crystal & space group & method & largest longitudinal piezoelectric stress constant [C m⁻²] & largest longitudinal piezoelectric modulus d [pC/N] & max. shear d coefficient [pC/N] & abs(d$_{h}$) [pC/N] & longitudinal piezoelectric g constant maximised over direction [mV m/N] & largest squared electromechanical coupling coefficient for thickness vibration [%] \\
\hline
Ga$_{2}$Te$_{2}$Se & Cc & r2SCAN+rVV10 and r2SCAN & 0.25 & 6.1 & 8.1 & 4.0 & 68.2 & 1.3 \\
MoTiCrO$_{6}$ & P4$_{2}$nm & r2SCAN+U and HSE06 & 1.49 & 3.6 & 6.1 & 3.2 & 9.1 & 1.3 \\